Computed values

compound & space group & theory & result \\
\hline
orthorhombic lanthanum gallium antimonide (LaGaSb2) & C222_1 & r²SCAN+rVV10 & ρ 6.80 g cm⁻³; formation energy with respect to competing phases 36 meV per atom; atomization energy per atom 4.02 eV/atom; Fermi-level density of states 0.22 per eV per atom \\
hexagonal Ta2CS & P6_3/mmc & r²SCAN & ρ 12.34 g cm⁻³; formation energy with respect to competing phases 127 meV per atom; atomization energy per atom 7.43 eV/atom; Fermi-level density of states 0.40 per eV per atom \\
orthorhombic KSr4P2I3 & Immm & r²SCAN & ρ 3.80 g cm⁻³; formation energy with respect to competing phases 64 meV per atom; atomization energy per atom 3.48 eV/atom \\
trigonal calcium lutetium oxide (Ca6Lu2O9) & P-3m1 & r²SCAN & ρ 5.28 g cm⁻³; formation energy with respect to competing phases 34 meV per atom; atomization energy per atom 6.12 eV/atom \\